orthorhombic Al3P2Sb (space group Imm2), neutral P vacancy (V_P), 54-atom supercell / DSH / maximum atom-resolved spin moment: 0.108 μ_B
Sc6GeTe5 (space group C2/m), (010) surface, 12.2 Å film / SOGGA (remark: doubtful: it includes the strain energy of another functional's geometry) / surface energy γ: 0.8 J m-2
tetragonal Sc2CoNiGa10 (space group P4/mmm), neutral C interstitial defect (C_i), 28-atom supercell / hybrid DFT (HSE06) / electronic density of states near the Fermi level (within about 0.4 eV): 0.262 states/eV per atom
GdCoSi3 (space group I4mm), (100) surface, 4.0 Å film / hybrid DFT (HSE06) / electronic density of states near the Fermi level (within about 0.2 eV): 0.269 states/eV per atom / electron spin polarization in an energy window around EF: -23.73 % / maximum atom-resolved spin moment: 7.104 μ_B
Ge3PO4F3 (space group P1) / hybrid DFT (HSE06) / computed largest spacing between adjacent energy levels near the Fermi level: 5.398 eV / computed HOMO-LUMO gap: 5.398 eV
monoclinic Ta2SnTe6 (space group C2/m) / rVV10 / formation energy: -0.2 eV atom⁻¹
ZrSnS2Se2 (space group P3m1), Sb substituting for S (next to 3 Zr), 1 in 8 / r2SCAN+D3(BJ) / substitution energy: 3.3 eV
2H-niobium disulfide (space group P63/mmc) / rev-vdW-DF2 / electronic density of states near the Fermi level (within about 0.4 eV): 0.729 states/eV per atom
L12 NbRu3 (space group Pm-3m), (311) surface, 7.0 Å film / DFT (r2SCAN) / WF: 4.3 eV
L10 FeNi (space group P4/mmm), (110) face, film 3.5 angstroms in thickness / WC / magnetic moment per atom: 1.8 μB per atom
orthorhombic La3Pt3P2 (space group Cmcm) / DFT (PBEsol) / formation energy: -1.2 eV atom⁻¹
hexagonal Mg3La3PdIn2 (space group P-62m), (10-10) face, film 19.8 angstroms in thickness / DFT (PBEsol) / electronic density of states near the Fermi level (within about 0.2 eV): 1.061 states/eV per atom
rhombohedral Sr3MoO6 (space group R-3), substitutional La impurity at the Sr site (La_Sr), substituted fraction x = 1/12 / PBEsol+DMFT / max. long-lived d moment (PM state): 0.861 μ_B / largest unscreened (instantaneous) d-shell local moment: 1.644 μ_B
tetragonal HfBi2 (space group P4/nmm) / DFT (r2SCAN) / volume: 27 Å³/atom
tetragonal ordered Sn0.25Ge0.75 (space group I-42d), neutral Sn vacancy (V_Sn), 32-atom supercell / DFT (r2SCAN) / electronic density of states near the Fermi level (within about 0.4 eV): 0.195 states/eV per atom
monoclinic hafnium trisulfide (HfS3) (space group P21/m), substitutional In impurity at the S site (In_S) (site 1 of 3), 16.7% In doping / r2SCAN+rVV10 / length of lattice vector a: 5.056 Å / lattice parameter b: 3.550 Å / c-axis length: 9.953 Å / d_avg (doped site to nearest atom): 3.084 Å / ΔV/V (per-atom volumes): 9.257 %